crystal  case  method  remark  result
hydroxylated monoclinic HfO2 (-111) slab, 2.3 terminal OH and 2.3 bridging OH per nm², 3.1 OH per nm² replaced by Br  reaction OH(surface) + HBr(g) → Br(surface) + H2O(g), 1.31 nm² supercell  r2SCAN+rVV10  not checked against measurements  average ΔE of reaction over the coverage range from zero to the present coverage -0.48 eV; interval-averaged reaction energy (coverage from 1.5/nm² to the current coverage) -0.30 eV
Si0.5Ge0.5(100)-(2×1), one H per dimer atom, with 6.5 H per nm² then replaced by I  reaction H(surface) + HI(g) → I(surface) + H2(g), 1.23 nm² supercell  rev-vdW-DF2//r2SCAN+rVV10  r2SCAN+rVV10 missed its lab check on metals; one random arrangement of the alloy  average ΔE of reaction over the coverage range from zero to the present coverage -0.86 eV; interval-averaged reaction energy (coverage from 4.9/nm² to the current coverage) -0.61 eV
β-Si3N4(0001) terminated by 6.0 OH and 6.0 NH per nm², after substitution of 4.0 OH per nm² by Cl  reaction OH(surface) + 1/2 Cl2(g) → Cl(surface) + 1/2 O2(g) + 1/2 H2(g), 1.50 nm² supercell  rev-vdW-DF2//r2SCAN+rVV10  not checked against measurements; the starting surface has a lower form  average ΔE of reaction over the coverage range from zero to the present coverage 1.79 eV
fluorinated α-Al2O3(0001), with 15.3 bridging F per nm², after replacing 0.7 O per nm² by 2 F each  reaction O(surface) + 2 HF(g) → 2 F(surface) + H2O(g), 1.37 nm² cell  rev-vdW-DF2//r2SCAN+rVV10  not checked against measurements; a rebuilt layer, which a real surface needn't reach  average ΔE of reaction over the coverage range from zero to the present coverage -0.15 eV
initially bare Al(111), after adsorbing 4.8 Cl per nm²  reaction Cl(g) → Cl(surface), 0.83 nm² cell  r2SCAN+rVV10  this method missed its lab check; a rebuilt layer, which a real surface needn't reach  average ΔE of reaction over the coverage range from zero to the present coverage -3.58 eV
Si(100)-(2×1), with one H on each dimer atom, after replacing 3.4 H per nm² by Cl  reaction H(surface) + HCl(g) → Cl(surface) + H2(g), 1.18 nm² cell  HSE06//r2SCAN+rVV10  r2SCAN+rVV10 missed its lab check on metals  average ΔE of reaction over the coverage range from zero to the present coverage -0.64 eV; interval-averaged reaction energy (coverage from 1.7/nm² to the current coverage) -0.62 eV
H adsorbed on clean Mo(110), coverage 14.3 nm⁻²  reaction H(g) → H(surface), 0.84 nm² supercell  r2SCAN+rVV10  this method missed its lab check  average ΔE of reaction over the coverage range from zero to the present coverage -3.15 eV
F adsorbed on clean Cu(110), coverage 5.6 nm⁻²  reaction HF(g) → F(surface) + 1/2 H2(g), 0.72 nm² supercell  r2SCAN+rVV10  this method missed its lab check  average ΔE of reaction over the coverage range from zero to the present coverage -0.62 eV
initially bare CoSi2(111), ending in a Si-Co-Si trilayer, after adsorbing 16.4 F per nm²  reaction 1/2 F2(g) → F(surface), 1.10 nm² supercell  RPBE//r2SCAN+rVV10  not checked against measurements; a rebuilt layer, which a real surface needn't reach; r2SCAN+rVV10's magnetism here may be an artefact  average ΔE of reaction over the coverage range from zero to the present coverage -3.63 eV; interval-averaged reaction energy (coverage from 12.8/nm² to the current coverage) -3.30 eV
bare buckled-dimer Ge(100), p(2×2) cell, following chlorine adsorption to 1.6 × 10¹⁴ cm⁻²  reaction 1/2 Cl2(g) → Cl(surface), 1.28 nm² supercell  HSE06//r2SCAN+rVV10  r2SCAN+rVV10 missed its lab check on metals  average ΔE of reaction over the coverage range from zero to the present coverage -2.10 eV
initially clean NiAl(110) after adsorption of 8.7 S atoms per nm²  reaction H2S(g) → S(surface) + H2(g), 0.92 nm² supercell  r2SCAN+rVV10  this method missed its lab check; a rebuilt layer, which a real surface needn't reach  average ΔE of reaction over the coverage range from zero to the present coverage -1.43 eV
initially bare InP(110), after adsorbing 16.3 H per nm²  reaction H(g) → H(surface), 1.47 nm² cell  rev-vdW-DF2//r2SCAN+rVV10  r2SCAN+rVV10 missed its lab check on metals; a rebuilt layer, which a real surface needn't reach  average ΔE of reaction over the coverage range from zero to the present coverage -2.40 eV
initially clean TiN(100) with 11.2 nm⁻² of N replaced, each by 2 O  reaction N(surface) + 2 H2O(g) → 2 O(surface) + NH3(g) + 1/2 H2(g), 0.71 nm² supercell  r2SCAN+rVV10  not checked against measurements; a rebuilt layer, which a real surface needn't reach  average ΔE of reaction over the coverage range from zero to the present coverage -2.36 eV; interval-averaged reaction energy (coverage from 8.4/nm² to the current coverage) -2.36 eV
initially bare Rh(111), after adsorbing 5.4 H per nm²  reaction 1/2 H2(g) → H(surface), 0.75 nm² cell  r2SCAN+rVV10  this method missed its lab check; its electronic state is in doubt; r2SCAN+rVV10's magnetism here may be an artefact  average ΔE of reaction over the coverage range from zero to the present coverage -0.62 eV; interval-averaged reaction energy (coverage from 4.0/nm² to the current coverage) -0.62 eV
Br adsorbed on clean Ir(111), coverage 11.8 nm⁻²  reaction HBr(g) → Br(surface) + 1/2 H2(g), 0.76 nm² supercell  r2SCAN+rVV10  this method missed its lab check; a rebuilt layer, which a real surface needn't reach  average ΔE of reaction over the coverage range from zero to the present coverage -0.77 eV
monolayer MoS2, after replacing 8.6 S per nm² by F  reaction S(surface) + 1/2 F2(g) → F(surface) + 1/2 S2(g), 1.40 nm² cell  HSE06//r2SCAN+rVV10  not checked against measurements; a rebuilt layer, which a real surface needn't reach  average ΔE of reaction over the coverage range from zero to the present coverage -0.52 eV
surface formed by adsorbing H atoms on bare bixbyite In2O3(111) at an areal density of 13.5 nm⁻²  reaction H(g) → H(surface), 1.78 nm² supercell  r2SCAN+rVV10  not checked against measurements; a rebuilt layer, which a real surface needn't reach; electrons probably enter the slab's conduction band, so it's sensitive to the cell and method  average ΔE of reaction over the coverage range from zero to the present coverage -2.48 eV
diamond (100) surface, initially bare with (2×1) symmetric dimers, with 23.7 × 10¹⁴ H atoms/cm² adsorbed  reaction 1/2 H2(g) → H(surface), 1.01 nm² supercell  rev-vdW-DF2//r2SCAN+rVV10  r2SCAN+rVV10 missed its lab check on metals; a rebuilt layer, which a real surface needn't reach; r2SCAN+rVV10's magnetism here may be an artefact  average ΔE of reaction over the coverage range from zero to the present coverage -1.24 eV; interval-averaged reaction energy (coverage from 19.8/nm² to the current coverage) -0.14 eV
rearranged form of amorphous InGaZnO4 with OH, after adsorbing 5.2 HF per nm²  reaction HF(g) → HF(surface, split or whole), 1.16 nm² cell  RPBE//r2SCAN+rVV10  not checked against measurements; a rebuilt layer, which a real surface needn't reach; one patch of a glass that a learned potential made  average ΔE of reaction over the coverage range from zero to the present coverage -0.74 eV; interval-averaged reaction energy (coverage from 3.4/nm² to the current coverage) -0.73 eV
Ru(0001), with a quarter layer of O in hcp hollows (2×2), after adsorbing 7.9 Cl per nm²  reaction Cl(g) → Cl(surface), 1.01 nm² cell  RPBE//r2SCAN+rVV10  r2SCAN+rVV10 missed its lab check  average ΔE of reaction over the coverage range from zero to the present coverage -2.55 eV
rearranged form of α-cristobalite SiO2(101) with NH2, after replacing 0.6 NH2 per nm² by Cl  reaction NH2(surface) + 1/2 Cl2(g) → Cl(surface) + 1/2 N2(g) + H2(g), 1.63 nm² cell  r2SCAN+rVV10  not checked against measurements; the surface is metastable, as it has a lower form  average ΔE of reaction over the coverage range from zero to the present coverage -0.23 eV
initially bare anatase TiO2(101), after replacing 7.8 O per nm² by S  reaction O(surface) + 1/2 S2(g) → S(surface) + 1/2 O2(g), 1.16 nm² supercell  RPBE//r2SCAN+rVV10  not checked against measurements  average ΔE of reaction over the coverage range from zero to the present coverage 2.22 eV
rearranged form of bare β-Ga2O3(010), after replacing 7.3 O per nm² by S  reaction O(surface) + H2S(g) → S(surface) + H2O(g), 1.37 nm² supercell  r2SCAN+rVV10  not checked against measurements; a rebuilt layer, which a real surface needn't reach  average ΔE of reaction over the coverage range from zero to the present coverage -0.79 eV; interval-averaged reaction energy (coverage from 5.1/nm² to the current coverage) -0.39 eV
initially bare wurtzite ZnO(10-10) after replacing 0.7 O per nm² by 2 F apiece  reaction O(surface) + F2(g) → 2 F(surface) + 1/2 O2(g), 1.34 nm² supercell  RPBE//r2SCAN+rVV10  not checked against measurements  average ΔE of reaction over the coverage range from zero to the present coverage -4.40 eV
hydroxylated MgO(111), with 13.1 bridging OH per nm², after replacing 9.8 OH per nm² by Cl  reaction OH(surface) + 1/2 Cl2(g) → Cl(surface) + 1/2 O2(g) + 1/2 H2(g), 0.92 nm² cell  r2SCAN+rVV10  not checked against measurements; a rebuilt layer, which a real surface needn't reach; this coverage is unstable against its neighbours, or a lower structure was missed  average ΔE of reaction over the coverage range from zero to the present coverage 1.93 eV